Computed values

Ru (0001), bare, reaction EtSH → C2H5S* + H* (by C-H scission; EtSH = ethanethiol), 1.01 nm² cell, gas at 10 Pa by transition-state theory on optB88-vdW//r2SCAN+rVV10 (remark: r2SCAN+rVV10 missed its lab check on sticking probabilities; a lower path may exist; with estimated vibrations) => log10 of the rate constant from the adsorbed state in s⁻¹ at 250 °C 6.6
a-Si3N4 slab terminated by NH2 (4.3 nm⁻²) and NH (4.3 nm⁻²), reaction [C2H3O2]* + HfCl4 → Cl* + [C2H3O2]HfCl3 at a full inhibitor layer of acetic acid (bound by AcOH + NH2* → C2H3O2* + NH3; 4.3 per nm²), less one molecule per cell,, 1.16 nm² cell, gas at 10 Pa by transition-state theory on optB88-vdW//r2SCAN+rVV10 (remark: not checked against measurements; its edge-sharing tetrahedra may be unusually reactive; one patch of a glass that a learned potential made; the slab has a lower form; with estimated vibrations) => log10 of the rate constant from the adsorbed state in s⁻¹ at 250 °C -9.6
a-SiO2 with a surface OH coverage of 4.1 per nm², reaction Ru(C6H6)(chd) → Ru(C6H6)* + chd (Ru(C6H6)(chd) = (benzene)(1,3-cyclohexadiene)ruthenium) at a full inhibitor layer of bis(dimethylamino)dimethylsilane (bound by SiMe2(NMe2)2 + H* → SiC4H12N* + C2H7N; 2.1 per nm²), less one molecule per cell,, 1.45 nm² cell, gas at 10 Pa by transition-state theory on ωB97M-V//r2SCAN+rVV10 (remark: not checked against measurements; from a constrained structure, not a true saddle; one patch of a glass that a learned potential made; the constraint may raise the top; the reference layer relaxed to a lower form; the slab has a lower form; the true top may be higher; with estimated vibrations) => log10 of the rate constant from the adsorbed state in s⁻¹ at 250 °C -21.1
amorphous HfO2 with 6.7 OH per nm², reaction Hf(NMe2)4 → HfC8H24N4(H)* (in which the surface's O-H bond parts, with what it took from the surface in brackets; Hf(NMe2)4 = tetrakis(dimethylamido)hafnium) at a full inhibitor layer of 3-hexyne (bound by hexyne + H* → C6H11*; 2.5 per nm²), less one molecule per cell,, 1.19 nm² cell, gas at 10 Pa by transition-state theory on rev-vdW-DF2//r2SCAN+rVV10 (remark: not checked against measurements; an unconfirmed saddle; one patch of a glass that a learned potential made; with estimated vibrations) => log10 of the rate constant from the adsorbed state in s⁻¹ at 250 °C 9.7
a-Al2O3 with a surface OH coverage of 7.2 per nm², reaction Hf(NO3)4 → Hf(NO3)3* + NO3*, 1.11 nm² cell, gas at 10 Pa by transition-state theory on optB88-vdW//r2SCAN+rVV10 (remark: r2SCAN+rVV10 missed its lab check on sticking probabilities; a lower path may exist; includes a surface proton's move; one patch of a glass that a learned potential made; other bonds change too; the slab has a lower form; with estimated vibrations) => log10 of the rate constant from the adsorbed state in s⁻¹ at 250 °C -3.9
W (110), bare, reaction Ru(EtCp)2 → Ru(EtCp)* + EtCp* (Ru(EtCp)2 = bis(ethylcyclopentadienyl)ruthenium) at a full inhibitor layer of pyridine (bound by pyridine → C5H4N* + ½ H2; 4.7 per nm²), 1.48 nm² cell, gas at 10 Pa by transition-state theory on optB88-vdW//r2SCAN+rVV10 (remark: not checked against measurements; from a constrained structure, not a true saddle; the inhibitors move aside, over an unknown barrier; with estimated vibrations) => log10 of the rate constant from the adsorbed state in s⁻¹ at 250 °C -62.7